Computed values

We ran HSEsol on the (100) tetragonal BaHAt surface in P4/nmm (11.8 Å film) and found that its IP is 5.12 eV. We ran r2SCAN+SOC on the (110) tetragonal HgGeSb₂ surface in I4̄2d (4.5 Å film) and found that its IP is 4.95 eV.